Formula & Space group & Method & B$_{0}$ [GPa] \\
\hline
ZrHfZn intermetallic & I4mm, #107 & HSE & 108 \\
Zr$_{3}$Sc$_{3}$Ru$_{2}$Pd$_{4}$ intermetallic & I4/mmm, #139 & GGA-PBEsol & 151 \\